Calculated properties

| formula | symmetry | functional | result |
|---|---|---|---|
| Lu2CaO4 | Pnma | r²SCAN | hole effective mass along a 1.7 m_0; mh* along c 3.5 m_0; b-axis hole mass mh,b 4.4 m_0 |
| Cr3ScMg2Se8 | R-3m | r²SCAN | hole effective mass mh* in the (001) plane 2.3 m_0; mh* along c 0.71 m_0 |
| PaMn2Tl3Te6 | C2/m | r2SCAN+rVV10 | hole effective mass perpendicular to the ab plane 0.30 m_0; hole effective mass along a 1.2 m_0; b-axis hole mass mh,b 1.2 m_0 |
| BaKAsO4 | Pnma | r²SCAN | hole effective mass along a 6.3 m_0; mh* along c 7.4 m_0; b-axis hole mass mh,b 8.2 m_0 |
| Ni3PoO6 | R3 | r2SCAN+U | hole effective mass mh* in the (001) plane 3.8 m_0; mh* along c 3.5 m_0 |
| CdTl2Rb2F6 | C2/m | r²SCAN | hole effective mass at 6° from the a axis 1.8 m_0; b-axis hole mass mh,b 2.3 m_0; hole mass 6° off the ab-plane normal 11 m_0 |
| NpO5Se | P21/m | r2SCAN+rVV10 | b-axis hole mass mh,b 32 m_0 |
| RbTl2ZnBr5 | I4/mcm | r2SCAN+rVV10 | hole effective mass mh* in the (001) plane 0.91 m_0; mh* along c 7.5 m_0 |